r²SCAN+D3(BJ) run on MgCdZnSe3 (Imm2), (010) surface, 6.2 Å film finished: valence band maximum below the vacuum level = 5.86 eV
rev-vdW-DF2 run on Ti4Nb3Pt2, (10-10) film, about 8 Å thick (on the ordered crystal's own axes) finished: electronic DOS in a window of about ±0.2 eV centered on the Fermi energy = 0.923 states/eV per atom
LDA+U run on Y2Sb, (001)-oriented film, approx. thickness 8 Å, Sc instead of the outermost Y finished: electronic DOS in a window of about ±0.2 eV centered on the Fermi energy = 1.029 states/eV per atom
MACE-MPA-0 (machine-learned potential) run on LiO8 (P-1, #2), Mg atom occupying a Li lattice site, 1/4 substitution (remark: doubtful: it includes the strain energy of another functional's geometry) finished: substitutional energy = -0.93 eV
DFT (PBEsol) run on RuCu3Al8 (Pm-3m, #221), Li atom occupying a Cu lattice site, 1/6 substitution finished: electronic DOS in a window of about ±0.4 eV centered on the Fermi energy = 0.414 states/eV per atom
PET-OMat-S (machine-learned potential) run on BaCo2Ga5 (Immm, #71), (010) facet, slab thickness = 6.9 Å finished: surface energy = 0.80 J m⁻²
WC run on MgMnTeSe (Pmm2, #25) finished: maximum local spin moment = 4.213 μB
r2SCAN meta-GGA run on TaRh2 (Pnma, #62) finished: lattice parameter a = 5.376 Å, length of lattice vector b = 4.194 Å, c = 8.044 Å, ρ_calc = 14.17 g/cm³, average nearest-neighbour interatomic distance = 2.610 Å, min. internuclear distance = 2.604 Å